Compound & Case & Functional & Bader charge of the reacting W atom at the transition state [e] & Bader charge of the reacting S atom at the transition state [e] & Bader charge of the reacting Hf atom at the transition state [e] & Bader charge of the reacting Cl atom at the transition state [e] \\
\hline
clean tungsten (110) surface & reaction [S]* + HfCl4 → Cl* + [S]HfCl3* at a full inhibitor layer of benzenethiol (bound by PhSH → C6H5* + S* + ½ H2; 2.0 per nm²), 1.48 nm² surface unit cell & r2SCAN+rVV10 & 0.28 & -1.02 & 2.36 & -0.62 \\